H/Si(100)-(2×1) with one H at each end of every dimer, reaction Si-H* + TaCl5 → Si-TaCl4* + HCl (ligand exchange on a hydrogen-ended surface), slab area 1.18 nm² per cell by r2SCAN+rVV10 (remark: so low a frequency is only rough) => lower bound on the transition state's imaginary frequency 196 cm-1
bare monoclinic HfO2(-111), reaction AlMe3 → AlMe2* + Me* (dissociative adsorption), 1.31 nm² cell by r2SCAN+rVV10 (remark: so low a frequency is only rough) => lower bound on the transition state's imaginary frequency 150 cm-1
GaN(10-10), with one OH on each top Ga and one H on each top N, etch step *Ga + *NH + HCl(g) + H2O(g) → *Ga-Cl + *NH-H + H2O(g) (HCl splitting its H-Cl bond over Ga and NH, with H2O as the proton's relay), 0.99 nm² cell by r2SCAN+rVV10 (remark: so low a frequency is only rough) => lower bound on the transition state's imaginary frequency 56 cm-1
alpha-cristobalite SiO2 (101) surface, single silanol coverage 4.9 /nm², reaction O-Zr(C5H5)(NMe2)2* + H2O → O-Zr(C5H5)(NMe2)(OH)* + HNMe2 (co-reactant's ligand exchange; following O-H* + ZrCp(NMe2)3 → O-Zr(C5H5)(NMe2)2* + HNMe2; the grafted Zr is bonded to one O of the surface), periodic surface cell, 1.63 nm² by r2SCAN+rVV10 => lower bound on the transition state's imaginary frequency 42 cm-1
(100)-oriented Si0.5Ge0.5 with a 2×1 surface whose dimer atoms each carry one H, etch step (*Ge)2(*GeH)Si(OH) + H2O(g) → (*Ge)(*GeH)Si(OH)2 + *GeH (H2O breaking the Si-Ge back bond), at the silicon atom that originally has one 1.66 Å Si-O bond and 2.39, 2.39 and 2.46 Å Si-Ge bonds, losing the 2.39 Å bond, 1.22 nm² per cell by r2SCAN+rVV10 (remark: one random arrangement of the alloy; so low a frequency is only rough) => lower bound on the transition state's imaginary frequency 135 cm-1
(110) face of germanium capped with hydrogen atoms, reaction Si2H6(g) + H* → SiH3* + SiH4(g) (exchange with a surface group; the molecule's Si atom gives one of its own H atoms to the leaving group, and takes the surface's) at a surface Ge atom, periodic surface cell, 1.36 nm² by r2SCAN+rVV10 => lower bound on the transition state's imaginary frequency 77 cm-1
bare W(110), reaction C6H6N* + H2 → aniline + H* at a full inhibitor layer of aniline (bound by aniline → C6H6N* + ½ H2; 2.0 per nm²), 1.48 nm² cell by r2SCAN+rVV10 (remark: the saddle covers only part of the step) => lower bound on the transition state's imaginary frequency 1444 cm-1, zero-point correction to the transition-state energy (relative to the separated reactants) 0.02 eV
AlN(10-10), with one F on each top Al and one H on each top N, etch step *AlF + *NH + HCl(g) → *AlF-Cl + *NH-H (HCl splitting its H-Cl bond over AlF and NH), 0.93 nm² cell by r2SCAN+rVV10 (remark: so low a frequency is only rough) => lower bound on the transition state's imaginary frequency 169 cm-1
amorphous MoO3 with 4.1 OH per nm² (a model of molybdenum's native oxide), reaction OH* + aniline → NHPh* + H2O, 1.46 nm² cell by r2SCAN+rVV10 (remark: one patch of a glass that a learned potential made) => lower bound on the transition state's imaginary frequency 1168 cm-1
bare (110) face of molybdenum, reaction C6H17N2Si* + H2O → SiMe2(NMe2)2 + OH* at a full inhibitor layer of bis(dimethylamino)dimethylsilane (bound by SiMe2(NMe2)2 → SiC6H17N2* + ½ H2; 2.0 per nm²), simulation cell cross-section 1.54 nm² by r2SCAN+rVV10 => lower bound on the transition state's imaginary frequency 1115 cm-1, zero-point correction to the transition-state energy (relative to the separated reactants) -0.03 eV
amorphous InGaZnO4 with 6.9 OH per nm², reaction O-GaCl2* + H2O → O-GaCl(OH)* + HCl (co-reactant's ligand exchange; following O-H* + GaCl3 → O-GaCl2* + HCl; the grafted Ga is bonded to one O and one OH of the surface), 1.16 nm² cell by r2SCAN+rVV10 (remark: one patch of a glass that a learned potential made; so low a frequency is only rough) => lower bound on the transition state's imaginary frequency 150 cm-1
(100) face of MgO with no preadsorbed species, etch step COF2(g) → COF (on 1 Mg and 1 O) + F (on 2 Mg) (COF2 breaking its C-F bond), supercell cross-section 1.41 nm² by r2SCAN+rVV10 (remark: the saddle covers only a later part of the step; the saddle may be that of another motion; so low a frequency is only rough) => lower bound on the transition state's imaginary frequency 94 cm-1